Crystal, Space group, System, Theory, Calculated gap between filled and empty levels [eV]
rhombohedral Ge2Si3, R3m, "neutral silicon vacancy (site 6 of 6), 40-atom host supercell", DFT-PBE, 0.000